DFT results

When InSiSe3 (P-31m) is calculated with optB86b-vdW, the average volume per atom is 25 A^3/atom.

We ran r2SCAN, against HSE06's band edges on Cu in an interstitial position in γ-Y2Si2O7 and found that its donor ionization energy is 1.60 eV, its acceptor level above the VBM is 5.13 eV and its energy separation between the deepest defect level and the nearest band edge is 1.66 eV.

We ran DFT (r2SCAN) on the (103) facet of UPd2Si2 (I4/mmm) and found that its H adsorption energy (r2SCAN) is -0.52 eV, its CO adsorption energy (r2SCAN) is -1.606 eV and its atomic hydrogen adsorption energy minus CO adsorption energy from the r²SCAN meta-GGA is 1.08 eV.

When Ba2Ni2Si (R-3m) is calculated with DFT (r2SCAN), the maximum magnetic moment on an individual atom is 0.08 μ_B, the saturation magnetic polarisation Js is 0.00 T and the absolute spin polarisation at the Fermi level is 0.00 %.

When Tm5S7 (C2/m) is calculated with DFT (r2SCAN), the average volume per atom is 22 A^3/atom.

We ran DFT (r2SCAN) on AgZn2Al2 (R-3m) and found that its E_form is 0.0 eV per atom.

We ran hybrid DFT (HSE06) on AgZnGaS3 (I-42d) and found that its magnetization M is 0.0 μB per atom.

When Ba2Mn2Bi2O (P63/mmc) is calculated with DFT (r2SCAN), the density is 6.72 g/cm^3, the formation energy ΔEcp relative to the most competing phases is -40 meV/atom and the cohesive energy is 3.82 eV per atom.

When KSnAs (P63mc) is calculated with DFT (r2SCAN), the density is 4.07 g/cm^3, the formation energy ΔEcp relative to the most competing phases is -38 meV/atom and the cohesive energy is 2.83 eV per atom.

We ran a search for surface states (r2SCAN+rVV10) on YCuTe2 (P2/m) (remark: a narrow gap among heavy atoms, without spin-orbit coupling) and found that its calculated in-gap extent of unoccupied surface states below the bulk CBM is 0.07 eV, its calculated in-gap extent of occupied surface states above the bulk VBM is 0.03 eV and its calculated part of the energy gap Eg taken up by surface states is 0.10 eV.

We ran r2SCANh on Mg8Cd3BeS12 (P1) and found that its E_form is -1.4 eV per atom.

We ran DFT (r2SCAN) on the (10-12) facet of BaAuAs (P63/mmc) and found that its γ_surf is 0.6 J m-2.

We ran DFT (r2SCAN) on NiCoCr4S8 (F-43m) and found that its average volume per atom is 17 A^3/atom.

We ran DFT (r2SCAN) on the (111) surface of TmPd6Bi (P4/mmm) and found that its WF is 4.2 eV.

When SrMg8Cd15S24 (P1) is calculated with r2SCANh, the magnetization M is 0.0 μB per atom.

When InGa2N3 (Cmc21) is calculated with the study of doping limits (r2SCAN+rVV10, against HSE06's band edges), the n-type doping limit below the conduction band minimum is -1.41 eV and the p-type doping limit above the VBM is 0.04 eV.

When Ca3HfSi2O9 (P21/c) is calculated with DFT (r2SCAN), the density is 4.26 g/cm^3, the formation energy ΔEcp relative to the most competing phases is -9 meV/atom and the cohesive energy is 6.58 eV per atom.

We ran r2SCAN+rVV10 on the (01-18) facet of CdAlAsS (R3m) and found that its γ_surf is 0.8 J m-2.

We ran DFT (r2SCAN) on the (201) facet of Sr8Al11SbO24Se2 (P-4) (remark: perhaps lowered by a distortion) and found that its γ_surf is 1.1 J m-2.

When the (01-12) facet of Fe7RhSe16 (R-3) (spin-restricted) is calculated with DFT (r2SCAN), the γ_surf is 0.9 J m-2.

When MgHf2N3 (C2/m) is calculated with DFT (r2SCAN), the G-modulus is 170 GPa and the tensile modulus is 410 GPa.

When GeRu3O8 (Immm) is calculated with DFT (r2SCAN), the E_form is -1.3 eV per atom.

We ran DFT (r2SCAN) on the (20-1) facet of Tb3Si2S8I (C2/c) (remark: 4f levels left out) and found that its ionization potential (IP) is 6.7 eV.

We ran DFT (r2SCAN) on Gd2ICl5 (Pm) and found that its density is 4.43 g/cm^3, its formation energy ΔEcp relative to the most competing phases is 21 meV/atom and its cohesive energy is 4.39 eV per atom.

We ran r2SCAN+rVV10 on 1T-PtS2 and found that its density is 7.68 g/cm^3, its formation energy ΔEcp relative to the most competing phases is -98 meV/atom and its cohesive energy is 4.54 eV per atom. Experiment gives PtS2 (P-3m1) a density of 7.83 g/cm³ and a cohesive energy of 4.25 eV per atom (heats of formation).

When the (110) facet of Th2NiRu (Fm-3m) (spin-restricted) is calculated with DFT (r2SCAN), the γ_surf is 0.9 J m-2.

We ran DFT (r2SCAN) on MoCrP2 (Pmn21) and found that its maximum magnetic moment on an individual atom is 2.36 μ_B, its saturation magnetic polarisation Js is 0.00 T, its absolute spin polarisation at the Fermi level is 0.00 % and its E(lowest non-FM order) − E(FM) is -116 meV per magnetic atom.

When CrTaO4 (I41md) is calculated with hybrid DFT (HSE06) (remark: the magnetic order is undecided), the magnetization M is 0.0 μB per atom.

We ran DFT (r2SCAN) on Zn3Te2Se (Cc) and found that its calculated electronic band gap is 1.7 eV.

When the (211) facet of Zr2Si (I4/mcm) is calculated with DFT-PBEsol, the γ_surf is 2.2 J m-2.

When Mn6Co5Ge (P3m1) is calculated with DFT (r2SCAN), the density is 8.07 g/cm^3, the formation energy ΔEcp relative to the most competing phases is 49 meV/atom, the cohesive energy is 4.09 eV per atom and the DOS(EF) is 0.33 per eV per atom.

When the (010) surface of AgSn2Sb3 (Cc) is calculated with DFT (r2SCAN), the γ_surf is 0.5 J m-2.